Computed values

Formula  Space group  Case  Functional  Remark  Result  measured
orthorhombic Ru3Ni  Pmmm, orthorhombic  under an applied pressure of 7.5 GPa  DFT (PBEsol)  -  DOS near EF (about ±0.2 eV) 1.168 states/eV per atom; mean Fermi velocity ⟨vF⟩ 3.878 10⁵ m/s  -
orthorhombic KFeZrF7  Cmcm, orthorhombic  -  PBE+U  -  volume 15 Å^3/atom  -
Pb6S5Se  P-3m1  -  DFT-LDA  doubtful  conduction-band effective mass 0.13 m0  -
AgIn  C2/m  -  r2SCAN meta-GGA  -  volume 21 Å^3/atom  -
tetragonal MnAu2  I4/mmm, tetragonal  under biaxial strain of +0.8% in the (001) plane  DFT (PBEsol)  -  DOS near EF (about ±0.2 eV) 0.322 states/eV per atom; mean Fermi velocity ⟨vF⟩ 7.947 10⁵ m/s; electron spin polarization in an energy window around EF -1.99 %; maximum spin magnetic moment on a single atom 3.702 Bohr magnetons; strain energy 0.886 meV/atom; average in-plane stress (tensile positive) 1.041 GPa  unstrained MnAu2 (tetragonal, I4/mmm): ordered moment 3.04 μB (for Mn, 290 K)
SnZn3O4  Cm  -  MACE-MPA-0 (machine-learned potential)  -  lowest ω_opt(Γ) (< 0 if imaginary) 44.30 1/cm  -
MnP-type chromium monophosphide  Pnma, orthorhombic  under biaxial strain of -0.75% in the (001) plane  DFT (PBE)  -  DOS near EF (about ±0.2 eV) 0.815 states/eV per atom  -
zinc-blende cadmium(II) selenide  -  under an applied pressure of 8 GPa  HSE06 hybrid DFT  -  calculated band gap 1.5 eV  CdSe (sphalerite, F-43m) at ambient pressure: band gap 1.7 eV (300 K, direct)
hexagonal Ba4Ta2O9  P63/m, hexagonal  under biaxial strain of -2.4% in the (0001) plane  DFT (PBEsol)  without LO-TO splitting  highest phonon wavenumber at q = 0 (without LO–TO splitting) 808 1/cm  -
monoclinic Cd4SbB3O10  Cm, monoclinic  under biaxial strain of -1% in the (010) plane  HSE06@PBE  -  calculated direct gap Eg,dir 4.062 eV  -
InB5P2Sb4  P3m1  -  r2SCAN meta-GGA  -  formation energy from the elements 0.2 eV atom⁻¹  -
Mo2SeS3  -  2D form, -1.6% uniaxial strain along the shortest lattice vector  DFT (PBE)  -  ionization energy 5.6 eV  -